## Ca6CuGa5 in Cmmm
r2SCAN meta-GGA results
bulk modulus: 42 GPa

## Sc2Mg2C in R-3m
r2SCAN meta-GGA results
bulk modulus: 60 GPa